Crystal; System; Method; Remark; Co 2p3/2 BE (vs. EF, one-point calibration to experiment) [eV]
clean Co(0001); "surface Co atom (bonded to 9 Co, and to O of the adsorbate; 0.1 Å above the adsorbate-free surface's top heavy atom; one of 2 alike) beside intact adsorbed butanal, 1.19 nm⁻² coverage"; RPBE ΔSCF on r2SCAN+rVV10 geometries; "its lab check passed, but had no case like this; its calibration, in a metal, may not carry over; about the mean of a spin-split line"; 778.15